{"compound": "α-cristobalite SiO2(101) with 4.9 single silanols per nm²", "system": "reaction O-SiMe3* + GaMe3 → O-GaMe2* + SiMe4 (inhibitor's displacement; following O-H* + SiMe3(NMe2) → O-SiMe3* + HNMe2; the grafted Si is bonded to one O of the surface), 1.63 nm² cell", "method": "RPBE//r2SCAN+rVV10", "remark": "not checked against measurements", "activation barrier (from the adsorbed state) [eV]": 2.99, "transition-state energy (relative to the separated reactants) [eV]": 3.18, "reverse barrier (from the adsorbed products) [eV]": 2.75, "overall barrier (largest rise from any state to a later one, desorption included) [eV]": 3.18}
{"compound": "Si(110), with one H on each top Si atom", "system": "etch step (*Si)SiF3 + HF(g) + HF(g) → *SiH + HF(g) + SiF4(g) (HF breaking the last Si-Si back bond, with a second HF as the proton's relay; once the site has reacted with 2 HF), 1.25 nm² cell", "method": "HSE06-D3(BJ)//r2SCAN+rVV10", "remark": "r2SCAN+rVV10 missed its lab check on barriers", "activation barrier (from the adsorbed state) [eV]": 2.01, "transition-state energy (relative to the separated reactants) [eV]": 1.44}